First-principles data

Q: What does TASK on r2SCAN geometries give for MgZnO2 (Pmc21) with Mo on 12.5% of the Mg sites (2.6×10²¹ cm⁻³) (ordered alloy, periodic array of neutral dopants, at the undoped r2SCAN lattice, site symmetry 1, no spin-orbit coupling) (remark: not checked against measurements; the host is distorted throughout the cell; another form is close in energy, and other methods may prefer it)?
A: The E − E_VBM of the second-lowest majority-spin Mo d level in the conduction band, band average is 5.12 eV, the second-lowest majority-spin Mo d conduction-band level bottom above the VBM is 4.61 eV, the E_top(second-lowest Mo d level, majority spin, in CB) − E_VBM is 6.60 eV, the occupation of the second-lowest majority-spin Mo d level in the CB is 0.0 % and the fraction of the second-lowest majority-spin Mo d conduction-band state localized on Mo is 55 %.